DFT results

According to HSE06+rVV10 on r²SCAN+rVV10 geometries, free-standing monolayer 1H-WSe2 with a vacancy of one W and all its six Se neighbours (2D periodic supercell with 74 atoms) has an absolute HOMO level on the vacuum scale of -5.53 eV and an ε_LUMO relative to E_vac of -4.79 eV.
At the r²SCAN+rVV10 level, Ga adatom on free-standing 1L 1H-WS2 with one V_W point defect (adatom binding site, substrate supercell of 80 atoms) shows an ε_HOMO relative to E_vac on the atom's side of -5.69 eV and an E_LUMO vs. vacuum level on the side with the atom of -5.12 eV.
According to HSE06+rVV10 on r²SCAN+rVV10 geometries, Hf adatom on free-standing single-layer hexagonal BN with a four-atom vacancy (one N plus its three nearest neighbours) whose 6 rim atoms are singly H-terminated (adatom binding site, substrate supercell of 74 atoms) has an ε_HOMO relative to E_vac on the atom's side of -4.04 eV and an E_LUMO vs. vacuum level on the side with the atom of -2.13 eV.
At the r²SCAN+rVV10 level, lone Mo atom on a substrate-free h-BN monolayer having a single vacancy at an B site (adatom binding site, substrate supercell of 71 atoms) shows an ε_HOMO relative to E_vac on the atom's side of -4.37 eV and an E_LUMO vs. vacuum level on the side with the atom of -1.96 eV.
At the HSE06+rVV10 on r²SCAN+rVV10 geometries level, Al single atom + V_S(top) + V_S(bottom), nearest pair, in free-standing 1T-ZrS2 monolayer (adatom binding site, substrate supercell of 46 atoms) (remark: the spin state depends on the k-mesh) shows an ε_HOMO relative to E_vac on the atom's side of -5.19 eV and an E_LUMO vs. vacuum level on the side with the atom of -4.84 eV.
According to r²SCAN+rVV10, one K atom on a defect-free, freestanding hexagonal SiO2 bilayer (adatom binding site, substrate supercell of 84 atoms) has an ε_HOMO relative to E_vac on the atom's side of -2.12 eV and an E_LUMO vs. vacuum level on the side with the atom of -1.97 eV.
At the HSE06+rVV10 on r²SCAN+rVV10 geometries level, Re on pristine free-standing 1L h-BN (single atom) (adatom binding site, substrate supercell of 72 atoms) shows an ε_HOMO relative to E_vac on the atom's side of -4.79 eV and an E_LUMO vs. vacuum level on the side with the atom of -2.16 eV.
At the r²SCAN+rVV10 level, one In atom adsorbed on a freestanding 1H-MoS2 monolayer bearing one upper-surface V_S, at 4% biaxial tension (landing site when arriving from above, periodic 80-atom sheet) shows an ε_HOMO relative to E_vac on the atom's side of -5.70 eV and an E_LUMO vs. vacuum level on the side with the atom of -4.92 eV.